At the r2SCAN level, the (112) surface of TiRh2Pt5BeSi (I4mm) shows a surface energy σ of 2.18 J/m². According to r2SCAN, the (10-11) surface of Li2Hg (P6222) has a surface energy σ of 0.57 J/m². At the r2SCAN level, the (111) O<sub>7</sub>Sm<sub>2</sub>Zr<sub>2</sub> surface (Fd-3m) (remark: may be polar) shows a surface energy σ of 1.59 J/m². According to r2SCAN, the (111) B<sub>3</sub>Ga<sub>3</sub>O<sub>13</sub>Zn<sub>4</sub> surface (P-43n) (remark: may be polar) has a surface energy σ of 1.36 J/m². At the r2SCAN level, the (0001) Al<sub>5</sub>Ti surface (P6<sub>3</sub>22) shows a surface energy σ of 1.30 J/m². According to r2SCAN, the (100) surface of zircon-type ScPO4 (I41/amd) has a surface energy σ of 0.75 J/m². At the r2SCAN level, the (103) CoReY surface (Imma) shows a surface energy σ of 2.04 J/m². According to r2SCAN, the (10-10) surface of OsGaAl (P3112) (remark: may be polar) has a surface energy σ of 2.19 J/m². According to r²SCAN+rVV10, the (210) surface of (NO)(BF4) (P212121) has a surface energy σ of 0.25 J/m². At the r2SCAN level, the (21-31) BiO<sub>12</sub>Tm<sub>6</sub> surface (R-3) shows a surface energy σ of 1.01 J/m². According to r2SCAN, the (110) surface of Ba2AuO4 (I4/mmm) has a surface energy σ of 0.62 J/m². According to r2SCAN, the (100) AcO<sub>3</sub>Ti surface (Pnma) has a surface energy σ of 1.16 J/m². At the r2SCAN level, the (111) surface of Cu6Zn6Al (Fmm2) shows a surface energy σ of 1.39 J/m². At the r2SCAN level, the (10-10) AgPt surface (P-6m2) shows a surface energy σ of 1.34 J/m². According to r²SCAN+rVV10, the (101) GeHgS surface (P2<sub>1</sub>/m) has a surface energy σ of 0.24 J/m². According to r2SCAN, the (100) CoFe<sub>2</sub>Ru surface (Fm-3m) has a surface energy σ of 2.86 J/m². At the r2SCAN level, the (100) NiSi<sub>2</sub>Tb surface (Cmcm) (spin-restricted) shows a surface energy σ of 1.68 J/m². According to r2SCAN, the (101) As<sub>4</sub>CuLaTh<sub>2</sub> surface (I-42d) has a surface energy σ of 1.15 J/m². At the r2SCAN level, the (10-11) Cr<sub>3</sub>SiV surface (R3m) (remark: may be polar) shows a surface energy σ of 2.65 J/m². At the r2SCAN level, the (111) G-phase Al<sub>12</sub>Mn surface shows a surface energy σ of 1.17 J/m². At the r2SCAN level, the (100) surface of RbBaSb (F-43m) (remark: perhaps lowered by a distortion) shows a surface energy σ of 0.31 J/m². According to r2SCAN, the (01-13) N<sub>2</sub>SY<sub>3</sub> surface (P-3m1) has a surface energy σ of 1.10 J/m². At the r2SCAN level, the (0001) Mg<sub>2</sub>MoN<sub>4</sub>W surface (P-6m2) shows a surface energy σ of 2.70 J/m². At the r2SCAN level, the (1-11) surface of Mg4P6N12Te (P1) (remark: may be polar) shows a surface energy σ of 1.42 J/m². According to r²SCAN+rVV10, the (1-11) F<sub>7</sub>PSi surface (P1) has a surface energy σ of 0.11 J/m². According to r²SCAN+rVV10, the (110) BiIn<sub>4</sub>Te<sub>3</sub> surface (Pm-3m) has a surface energy σ of 0.52 J/m². According to r²SCAN+U, the (211) NiO<sub>4</sub>Zn<sub>2</sub> surface (P4<sub>1</sub>22) (spin-restricted) (remark: may be polar) has a surface energy σ of 1.56 J/m². At the r2SCAN level, the (131) BGe<sub>2</sub>IrOs<sub>2</sub>Sc<sub>3</sub> surface (Amm2) shows a surface energy σ of 2.01 J/m². At the r2SCAN level, the (101) surface of Li2Ti3Pd2CuIn3 (I-4m2) (remark: may be polar) shows a surface energy σ of 1.49 J/m². At the r2SCAN level, TaAu2CuTe4(111) surface (#111) shows a surface energy σ of 0.41 J/m². According to r2SCAN, the (211) Bi<sub>8</sub>F<sub>6</sub>Si surface (P422) (remark: perhaps lowered by a distortion) has a surface energy σ of 0.15 J/m². At the r2SCAN level, Ga2HgGeP4(110) surface (#31) shows a surface energy σ of 0.58 J/m².